Computed values

When a (0 0 1) slab of hafnium diselenide (HfSe2) in P2_1/c (t_film = 9.9 Å) is calculated with RPBE (remark: doubtful: it includes the strain energy of another functional's geometry), the surface formation energy is 0.5 J/m².
We ran PBEsol on a (1 0 0) slab of InAl2As3 in I-4m2 (t_film = 8.2 Å) and found that its average nearest-neighbor distance is 2.477 angstrom, its height difference between the highest and lowest nuclei in the film is 6.766 angstrom and its shortest interatomic contact is 2.428 angstrom.
When Va(O)^× (next to 5 Mg and 1 Zn) in Mg2ZnO3 in I4/mmm ((001)-oriented, in-plane biaxial strain of +0.75%, supercell size 30 atoms) is calculated with PBEsol, the average outward displacement of the defect's nearest neighbors is -0.013 angstrom and the maximum change in position of a host atom is 0.433 angstrom.
When a (1 0 0) slab of Co2GeSi in P2_1 (t_film = 18.1 Å) is calculated with SCAN, the computed E_gap is 0.0 eV.